GW (G0W0@r²SCAN) run on LaMg2H7 in P4_12_12, tetragonal finished: calculated least direct gap = 4.45 eV, calculated band gap with spin-orbit coupling = 4.12 eV, calculated least direct gap with spin-orbit coupling = 4.44 eV